Simulation summary

formula; system; theory; remark; NQCC C_Q for ¹⁷O [MHz]
low-density amorphous InGaZnO₄ (5.53 g/cm³); O atom (bonded to 2 In, 1 Ga and 1 Zn at 2.03 to 2.18 Å), sample 1, generated by quenching, no defect introduced; LAK on r²SCAN geometries; "such values missed their lab check; a learned potential made the glass"; -2.22